Computed values

Crystal  Space group  Functional  Result
KRhSnO4  Imma  r2SCAN  m_e* 0.96 mₑ
RaSiAs2  I-42d  r²SCAN+rVV10  energy separation between the two highest valence bands 0.93 eV
Rh4CuIn3  P4/mmm  r2SCAN  cell volume per atom 15.5 Å^3/atom
Ti2Mo6Al  C2/m  r2SCAN  titanium 3d density of states at the Fermi energy per eV per titanium atom 0.87; molybdenum 4d density of states at the Fermi energy per eV per molybdenum atom 0.57; aluminum 3p density of states at the Fermi energy per eV per aluminum atom 0.28
VMnAl  I4mm  r2SCAN  unscreened plasma energy of the conduction electrons 3.01 eV; minimum principal-axis bare plasma energy ħω_p,min 0.70 eV; energy of the lowest plasmon mode 17.58 eV; solar absorptivity of the opaque material 46 %; fraction of daylight transmitted by a 10-nm-thick film 19 %; width of the energy range where the principal components of Re ε differ in sign 0.14 eV
Li3PuTi2Se6  C2/m  r2SCAN  d_NN(Li–Se) 2.64 Å; d_NN(Ti–Se) 2.64 Å; d_NN(Pu–Se) 2.86 Å
YMg8Zn4  I4/mmm  r2SCAN  mean Y Bader volume 21.1 Å³; mean Mg Bader volume 9.6 Å³; mean Zn Bader volume 37.7 Å³
Ag6InSb  P-6m2  r2SCAN  absorption cross section per particle volume (C_abs/V) for a small sphere immersed in water, 400 to 700 nm 18 μm²/μm³; absorption cross section per particle volume (C_abs/V) for a small sphere immersed in water, 700 to 1350 nm 3.0 μm²/μm³